amorphous Al2O3 with 7.2 OH per nm², C atom (bonded to 3 H and Al; one of 3 alike) of intact adsorbed AlMe3, coverage 0.90 per nm² by r2SCAN+rVV10 (remark: one small patch, and a learned potential made the glass; the surface is metastable, as it has a lower form; at best metastable, as a reacted form is lower; a bond of the surface opens) → minimum C–H bond length 1.09 Å, largest bonded C–H distance 1.10 Å, C-Al bond distance 1.99 Å, z − z(top heavy atom of the adsorbate-free surface) 1.7 Å
clean RuAl(110) slab, C atom (bonded to 2 H and C, and to 2 Ru of the surface) of intact adsorbed C2H4, coverage = 1.00/nm2 by r2SCAN+rVV10 → minimum C–H bond length 1.09 Å, largest bonded C–H distance 1.14 Å, bond length d(C-C) 1.44 Å, shortest adsorbate–surface C–Ru distance 2.25 Å, distance from C to the farthest surface Ru atom bonded to it 2.39 Å, z − z(top heavy atom of the adsorbate-free surface) 1.8 Å
low-cristobalite SiO2 (101) facet terminated by single silanols at 4.9/nm², C atom (in C4H12NOSi; bonded to 3 H and N; one of 2 alike) of the adsorbed product of the step O-SiMe2(NMe2)* + N2O → O-SiMe(NMe2)(OMe)* + N2 (earlier: SiMe2(NMe2)2 binds at O-H and loses NMe2 as HNMe2), coverage = 0.61/nm2 by r2SCAN+rVV10 (remark: the product may have lower forms) → minimum C–H bond length 1.09 Å, largest bonded C–H distance 1.10 Å, C-N bond distance 1.47 Å, z − z(top heavy atom of the adsorbate-free surface) 1.7 Å
pristine Ru(0001), C atom (in CH3; bonded to 3 H, and to 3 Ru of the surface) of reacted SiMe3F (split into C2H6FSi (on Ru) and CH3 (on Ru)), coverage = 0.99/nm2 by r2SCAN+rVV10 (remark: other products may be lower) → minimum C–H bond length 1.09 Å, largest bonded C–H distance 1.18 Å, shortest adsorbate–surface C–Ru distance 2.17 Å, distance from C to the farthest surface Ru atom bonded to it 2.37 Å, z − z(top heavy atom of the adsorbate-free surface) 1.7 Å
β-Si3N4(0001) (6.0 OH/nm², 6.0 NH/nm²), C atom (in C8H25HfN4; bonded to 3 H and N; C-N 1.44 Å; one of 6 alike) of reacted Hf(NMe2)4 (turned into C8H25HfN4 (with H from the slab, on O)), coverage = 0.67/nm2 by r2SCAN+rVV10 (remark: the surface is metastable, as it has a lower form; other products may be lower) → minimum C–H bond length 1.09 Å, largest bonded C–H distance 1.10 Å, z − z(top heavy atom of the adsorbate-free surface) 2.9 Å
gaseous tris(dimethylamino)(methyl)silane (SiMe(NMe2)3), C atom (bonded to 3 H and N; one of 6 alike), isolated molecule by r2SCAN+rVV10 → minimum C–H bond length 1.09 Å, largest bonded C–H distance 1.10 Å, C-N bond distance 1.45 Å
non-crystalline HfO2 carrying 6.7 OH per nm² of surface, C atom (bonded to 3 H and N; one of 4 alike) of intact adsorbed SiMe2(NMe2)2, coverage = 0.84/nm2 by r2SCAN+rVV10 (remark: one small patch, and a learned potential made the glass) → minimum C–H bond length 1.08 Å, largest bonded C–H distance 1.10 Å, C-N bond distance 1.48 Å, z − z(top heavy atom of the adsorbate-free surface) -0.7 Å
hydroxylated β-Ga2O3(010), with 5.8 terminal OH and 5.8 bridging OH per nm², C atom (in C2H5S; bonded to 3 H and C) of the adsorbed product of the step OH* + EtSH → SEt* + H2O, coverage 0.73 per nm² by r2SCAN+rVV10 (remark: the product may have lower forms) → minimum C–H bond length 1.09 Å, largest bonded C–H distance 1.10 Å, bond length d(C-C) 1.52 Å, z − z(top heavy atom of the adsorbate-free surface) 1.1 Å
adsorbate-free CoSi2(111) cut to expose an intact Si-Co-Si sandwich layer, C atom (bonded to 2 H, N and C; one of 4 alike) of intact adsorbed SiH2(NEt2)2, coverage = 0.91/nm2 by r2SCAN+rVV10 (remark: partly dissociated, with a bond stretched by over 18%; at best metastable, as a reacted form is lower) → minimum C–H bond length 1.09 Å, largest bonded C–H distance 1.10 Å, C-N bond distance 1.48 Å, bond length d(C-C) 1.51 Å, z − z(top heavy atom of the adsorbate-free surface) 2.8 Å
Si(100)-(2×1), with one H on each dimer atom, C atom (in C5H13O2Si; bonded to 3 H and O; one of 2 alike) of the adsorbed product of the step Si-H* + Si(nPr)(OMe)3 → Si-Si(nPr)(OMe)2* + MeOH, coverage 0.85 per nm² by r2SCAN+rVV10 (remark: the product may have lower forms) → minimum C–H bond length 1.09 Å, largest bonded C–H distance 1.10 Å, C-O bond distance 1.42 Å, z − z(top heavy atom of the adsorbate-free surface) 2.2 Å
half-monolayer (2×1) phase of O in triply coordinated sites on Mo(110), C atom (in C3H9Si; bonded to 3 H and Si; one of 3 alike) of reacted SiMe3(OMe) (split into C3H9Si (on O) and CH3O (on Mo)), coverage = 0.89/nm2 by r2SCAN+rVV10 (remark: other products may be lower) → minimum C–H bond length 1.09 Å, largest bonded C–H distance 1.10 Å, C-Si bond distance 1.86 Å, z − z(top heavy atom of the adsorbate-free surface) 2.3 Å
clean TiN(100) slab, C atom (bonded to 3 H and C; 2.8 Å above the adsorbate-free surface's top heavy atom; one of 2 alike) of intact adsorbed tBuCOOH, coverage = 0.86/nm2 by r2SCAN+rVV10 (remark: at best metastable, as a reacted form is lower) → minimum C–H bond length 1.09 Å, largest bonded C–H distance 1.10 Å, bond length d(C-C) 1.53 Å
bare (-111) surface of monoclinic ZrO2, C atom (bonded to 3 H and Si; one of 6 alike) of intact adsorbed SiMe3(NHSiMe3), coverage = 0.75/nm2 by r2SCAN+rVV10 (remark: at best metastable, as a reacted form is lower) → minimum C–H bond length 1.09 Å, largest bonded C–H distance 1.10 Å, C-Si bond distance 1.88 Å, z − z(top heavy atom of the adsorbate-free surface) 4.2 Å
pristine Al(111), C atom (bonded to 3 H and C; one of 2 alike) of intact adsorbed acetylacetone (enol), coverage = 0.91/nm2 by r2SCAN+rVV10 → minimum C–H bond length 1.09 Å, largest bonded C–H distance 1.10 Å, bond length d(C-C) 1.49 Å, z − z(top heavy atom of the adsorbate-free surface) 3.7 Å
gaseous (benzene)(1,3-cyclohexadiene)ruthenium (Ru(C6H6)(chd)), C atom (bonded to 2 H and 2 C; one of 2 alike), molecule in isolation by r2SCAN+rVV10 → minimum C–H bond length 1.09 Å, largest bonded C–H distance 1.10 Å, d_min(C–C) 1.52 Å, largest bonded C–C distance 1.53 Å
bare Rh(111), C atom (in CH3; bonded to 3 H, and to 2 Rh of the surface) of reacted GaMe3 (split into CH3Ga (on Rh) and 2 × CH3 (on Rh)), coverage 1.01 per nm² by r2SCAN+rVV10 (remark: other products may be lower) → minimum C–H bond length 1.09 Å, largest bonded C–H distance 1.16 Å, shortest adsorbate–surface C–Rh distance 2.12 Å, distance from C to the farthest surface Rh atom bonded to it 2.30 Å, z − z(top heavy atom of the adsorbate-free surface) 1.9 Å